First-principles data

Formula	Method	Result
MgS0.5625Se0.4375/ZnSe on ZnSe(001)	HSE06 + SOC	electron barrier from the first layer into the second -0.451 eV; hole barrier from the first layer into the second -1.07 eV; calculated first layer's gap 3.84 eV; calculated second layer's gap 2.32 eV
Zn0.25Cd0.3125Mg0.4375S/ZnS0.625Se0.375 heterojunction grown on Zn0.6875Cd0.3125S(001)	HSE06 + SOC	electron barrier from the first layer into the second 0.251 eV; hole barrier from the first layer into the second -0.691 eV; calculated first layer's gap 3.25 eV; calculated second layer's gap 2.81 eV
GaAs0.5P0.5/GaAs on GaAs0.5P0.5(001)	HSE06 + SOC	electron barrier from the first layer into the second -0.273 eV; hole barrier from the first layer into the second -0.324 eV; calculated first layer's gap 2.00 eV; calculated second layer's gap 1.41 eV
In0.5Ga0.5P0.9375Sb0.0625/GaAs on GaAs(001)	HSE06 + SOC	electron barrier from the first layer into the second -0.112 eV; hole barrier from the first layer into the second -0.206 eV; calculated first layer's gap 1.62 eV; calculated second layer's gap 1.30 eV
Si0.84375Ge0.15625/Si0.09375Ge0.90625 on Si(001)	HSE06 + SOC	electron barrier from the first layer into the second 0.300 eV; hole barrier from the first layer into the second -0.788 eV; calculated first layer's gap 1.00 eV; calculated second layer's gap 0.513 eV
Si0.0625Ge0.9375/Si0.6875Ge0.3125 heterojunction grown on Si(001)	HSE06 + SOC	electron barrier from the first layer into the second -0.257 eV; hole barrier from the first layer into the second 0.655 eV; calculated first layer's gap 0.498 eV; calculated second layer's gap 0.896 eV
In0.4375Al0.5Ga0.0625Sb/In0.25Ga0.75Sb on In0.125Al0.875Sb(001)	HSE06 + SOC	electron barrier from the first layer into the second -0.551 eV; hole barrier from the first layer into the second -0.176 eV; calculated first layer's gap 1.05 eV; calculated second layer's gap 0.323 eV
β-Al0.25In0.5Ga1.25O3/β-Ga2O3 heterojunction grown on β-Ga2O3(010)	a dielectric-dependent hybrid + SOC	electron barrier from the first layer into the second 0.306 eV; calculated first layer's gap 4.58 eV; calculated second layer's gap 5.04 eV